Simulation summary

Q: What does DFT (LDA) give for YSc2AlInN5 (space group C2/m) (remark: doubtful: it includes the strain energy of another functional's geometry)?
A: The mixing energy relative to YSc2In2N5 and YSc2Al2N5 in the C2/m structure is 12.65 meV atom⁻¹.